{"compound": "Sr₂Rh₂Zn", "space_group": "Immm, #71", "method": "r2SCAN", "net magnetization [μB/atom]": 0.00}